First-principles data

Within PET-OMAD-S+D3(BJ) (machine-learned potential), the (111) face of cuprous oxide (Cu2O) (space group Pn-3m) (7.4 Å film) is found to have a surface energy per unit area of 1.29 J/m².
Within non-SCC DFTB (tight binding), the (100) surface of Si2CN4 (space group Aea2) (11.0 Å film) is found to have a surface energy per unit area of 0.61 J/m².
The (100) face of niobium arsenide (NbAs) (space group I41md) (3.4 Å film) was studied in AM05 (remark: doubtful: it includes the strain energy of another functional's geometry), where its surface energy per unit area equals 1.95 J/m².
Within DFT-PBEsol, the (110) surface of Ni (space group Fm-3m) (3.7 Å film) is found to have a surface energy per unit area of 2.66 J/m². Experiment gives Ni (Fm-3m) a mean surface energy of 1.86 J/m².
Within PET-MAD-S 1.6 (machine-learned potential), the (100) surface of TiS2 (space group Pca21) (12.2 Å film) is found to have a surface energy per unit area of 0.78 J/m².
The (001) surface of BiS2 (space group C2/m) (22.0 Å film) was studied in DFT-PBE, where its surface energy per unit area equals 0.09 J/m².
Within PET-MAD-S 1.6 (machine-learned potential), V3B4(100) (space group Immm) (4.4 Å film) is found to have a surface energy per unit area of 4.03 J/m².
Within DFT-PBEsol, the (10-10) face of molybdenum mononitride (MoN) (space group P63/mmc) (4.9 Å film) is found to have a surface energy per unit area of 2.21 J/m².
Within DFT-r2SCAN, the (001) face of yttrium niobate (YNbO4) (space group P2/c) (10.5 Å film) is found to have a surface energy per unit area of 1.07 J/m².
The (010) surface of Ni2GeSi (space group P21/m) (3.4 Å film) was studied in MACE-MPA-0 (machine-learned potential), where its surface energy per unit area equals 1.26 J/m².
The (110) surface of PtNiGeSi (space group P4mm) (4.8 Å film) was studied in revPBE (remark: doubtful: it includes the strain energy of another functional's geometry), where its surface energy per unit area equals 0.69 J/m².
The (11-20) face of bromellite (beryllium oxide) (8.1 Å film) was studied in MACE-MPA-0 (machine-learned potential), where its surface energy per unit area equals 1.50 J/m².
ordered Ga0.6Al0.4P(11-20) (space group R3m) (5.8 Å film) was studied in revPBE (remark: doubtful: it includes the strain energy of another functional's geometry), where its surface energy per unit area equals 0.81 J/m².
Within DFT-PBEsol, the (100) surface of ZrTa2 (space group I4/mmm) (6.7 Å film) is found to have a surface energy per unit area of 2.33 J/m².
The (11-20) surface of InGaP2 (space group P3m1) (8.0 Å film) was studied in PET-MAD-S 1.6+D3(BJ) (machine-learned potential), where its surface energy per unit area equals 0.78 J/m².
The (001) surface of θ-Al2O3 (space group C2/m) (5.5 Å film) was studied in SevenNet-0 (machine-learned potential), where its surface energy per unit area equals 0.88 J/m². Experiment gives Al2O3 (phase not stated) a mean surface energy of 0.905 J/m² (face).
TaNbC(11-20) (space group P3m1) (4.7 Å film) was studied in PET-OMAD-S (machine-learned potential), where its surface energy per unit area equals 3.25 J/m².
C54-titanium disilicide(100) (5.9 Å film) was studied in DFT (LDA), where its surface energy per unit area equals 2.47 J/m².
The (11-20) surface of MoP (space group P-6m2) (14.6 Å film) was studied in DFT-PBEsol (remark: doubtful: it includes the strain energy of another functional's geometry), where its surface energy per unit area equals 2.70 J/m².
Within PET-MAD-S 1.6+D3(BJ) (machine-learned potential), the (110) surface of chalcopyrite CuGaSe2 (space group I-42d) (7.9 Å film) is found to have a surface energy per unit area of 0.59 J/m².
Within PBEsol+D3, MgZn5O6(10-10) (space group P31m) (14.6 Å film) (remark: doubtful: it includes the strain energy of another functional's geometry) is found to have a surface energy per unit area of 1.58 J/m².
Sc2PtLi(110) (space group Fm-3m) (4.7 Å film) was studied in DFT-PBE, where its surface energy per unit area equals 1.15 J/m².
Within MACE-MPA-0 (machine-learned potential), Fe2CoNi(110) (space group Pmmm) (6.1 Å film) is found to have a surface energy per unit area of 2.03 J/m².
PbSb2O6-type calcium metaantimonate(11-20) (space group P-31m) (5.3 Å film) was studied in DFT-PBE (remark: doubtful: it includes the strain energy of another functional's geometry), where its surface energy per unit area equals 1.21 J/m².